Formula	Space group	Case	Theory	Result	observed
MgSn5O6	Cm, No. 8	-	SevenNet-l3i5+D3(BJ) (machine-learned potential)	lowest optical phonon at the zone centre (negative if imaginary) 47.24 cm⁻¹	-
CuGa2GeN4	P-6m2, No. 187	-	PET-MAD-S 1.6 (machine-learned potential)	lowest optical phonon at the zone centre (negative if imaginary) -63.93 cm⁻¹	-
Ba2NbZrO6	P4/mmm	-	PBEsol	lowest optical phonon at the zone centre (negative if imaginary) 87.23 cm⁻¹	-
Ge5C3	P3m1, No. 156	-	GFN1-xTB (tight binding)	lowest optical phonon at the zone centre (negative if imaginary) 46.08 cm⁻¹	-
Al3P2As	Imm2	on the lattice of Ga3P2As	r2SCAN+D3(BJ)-ATM	lowest optical phonon at the zone centre (negative if imaginary) 116.9 cm⁻¹; mean electronic relative permittivity 7.583; long-wavelength refractive index (mean over directions) 2.754	-
BaCaTi2O6	P4mm	-	PBEsol	lowest optical phonon at the zone centre (negative if imaginary) -92.24 cm⁻¹; mean electronic relative permittivity 6.201; long-wavelength refractive index (mean over directions) 2.490; birefringence (extraordinary less ordinary index) -0.091	-
α-tungsten disilicide	-	-	PBEsol	lowest optical phonon at the zone centre (negative if imaginary) 262.4 cm⁻¹	-
hexagonal lanthana	P-3m1, No. 164	ε_biax = -3% in the (0001) plane	PBEsol	lowest optical phonon at the zone centre (negative if imaginary) 103.2 cm⁻¹; mean electronic relative permittivity 4.847	unstrained La2O3 (P-3m1): electronic permittivity 4 (refractive index squared)
CuPt-ordered InP0.5As0.5	R3m, No. 160	-	r2SCAN	lowest optical phonon at the zone centre (negative if imaginary) 49.33 cm⁻¹	-
K3TaO8	I-42m, No. 121	-	r2SCAN	lowest optical phonon at the zone centre (negative if imaginary) 43.20 cm⁻¹; mean electronic relative permittivity 2.603; long-wavelength refractive index (mean over directions) 1.613; birefringence (extraordinary less ordinary index) 0.020	-
ZnIrAs2	R3m, No. 160	-	MACE-MPA-0 (machine-learned potential)	lowest optical phonon at the zone centre (negative if imaginary) 39.42 cm⁻¹	-
CaSnZr2O6	P4/mmm, No. 123	-	PBE	lowest optical phonon at the zone centre (negative if imaginary) -172.7 cm⁻¹	-
Ca2OsH6	Fm-3m, No. 225	+2% biaxial strain in (110), no Poisson relaxation	PBEsol	lowest optical phonon at the zone centre (negative if imaginary) 155.8 cm⁻¹	-
La2ScAlO6	P4/mmm	-	CHGNet 0.3.0 (machine-learned potential)	lowest optical phonon at the zone centre (negative if imaginary) -156.7 cm⁻¹	-
In2AlAs3	I-4m2, No. 119	ε_biax = -3.6% in the (110) plane	PBE	lowest optical phonon at the zone centre (negative if imaginary) 44.81 cm⁻¹	-
rock-salt titanium monocarbide	-	ε_biax = +1% in the (111) plane	PET-OMat-S (machine-learned potential)	lowest optical phonon at the zone centre (negative if imaginary) 448.8 cm⁻¹	-